Simulation summary

ZnTe (F-43m), interstitial Cu by DD-RSH-CAM => nearest-neighbor Cu-Te distance (charge state +1) 2.60 Å
amorphous indium gallium zinc oxide with an atomic ratio of In:Ga:Zn = 10:1:1, O atom (of a hydroxyl; neighbours In at 2.24 Å (which has 6 O), In at 2.32 Å (3 O), In at 2.38 Å (6 O); H at 0.984 Å; 0.98 Å from the defect) at interstitial H (charge -1; as a hydroxyl; nearest metals In at 2.4 Å, In at 2.5 Å, In at 2.6 Å, In at 2.9 Å and In at 3.1 Å) by LAK ΔSCF on r²SCAN geometries (remark: a learned potential made the glass; it may ionize in a larger cell; metals trap two of the electrons, and in HSE06 such forms are almost never as stable as charge +1; without the cell's charged background, about 0.2 eV higher per unit of positive charge) => O 1s XPS binding energy shift vs. the mean over O atoms in the defect-free film 1.34 eV